DFT results

We ran DFT-PBEsol on CaCu$_2$GeS$_4$ [I-42m] and found that its V/N is 20.0 Å³ per atom.